Computed values

| Formula | Symmetry | Case | Method | Result |
|---|---|---|---|---|
| Mg3CdCu6Si2 | P3m1, trigonal | - | MACE-MPA-0 (machine-learned potential) | isotropic aggregate V_S 2.915 km/s; Debye temperature derived from elastic moduli 395.4 K |
| TaSnPt2Se8 | Pm, monoclinic | 2D sheet, number of layers: 1 | r2SCAN+D3(BJ) | avg. NN distance r_NN 2.537 angstrom; geometric thickness (center to center of the outermost atoms) 3.211 angstrom; unit-cell parameter a 3.678 angstrom; lattice constant b 12.93 angstrom |
| Fe2TiO5 | C2/c | Mn substituting for Fe, 1 in 8 | PBEsol | net spin magnetisation per cell 1 μ_B; maximum local spin moment 3.405 μ_B |
| RuB | - | film, in (11-20) orientation,, around 7 angstroms thick, outermost ruthenium swapped out for iron | PBEsol | avg. NN distance r_NN 1.973 angstrom; geometric thickness (center to center of the outermost atoms) 5.442 angstrom; d_NN between a substituted site and the rest of the film 1.935 angstrom |